Simulation summary

Pt₃Mg₂La₃ (space group P6₃/mcm) was studied in r²SCAN, where its optical reflectivity R at 450 nm equals 39 %, its optical reflectivity R at 550 nm equals 48 %, its optical reflectivity R at 633 nm equals 59 % and its optical reflectivity R at 650 nm equals 60 %.

Within r2SCAN+rVV10, K2ZrI2Br4 (space group C2/m) is found to have a density-of-states mass of conduction electrons of 6.2 mₑ, a conduction band effective density of states Nc at 300 K of 3.9e+20 cm⁻³, a gap to the next-higher conduction band of 0.00 eV, an effective mass of holes of 1.9 mₑ, a mh* (DOS) of 5.1 mₑ and an effective DOS Nv (T = 300 K) of 2.9e+20 cm⁻³.

GaZn₂BaGe (space group I4mm) was studied in r²SCAN, where its Ga 4p orbital occupancy per atom equals 3.1, its barycentre of the filled part of the Ga 4p band referenced to the Fermi energy equals -2.41 eV, its Ge 4s orbital occupancy per atom equals 1.6, its barycentre of the filled part of the Ge 4s band referenced to the Fermi energy equals -8.35 eV, its Ge 4p orbital occupancy per atom equals 3.8 and its barycentre of the filled part of the Ge 4p band referenced to the Fermi energy equals -2.46 eV.

Within r²SCAN, IrCrCaO₆ (space group P3̄1c) is found to have a spacing between the uppermost valence band and the next one of like spin of 0.00 eV.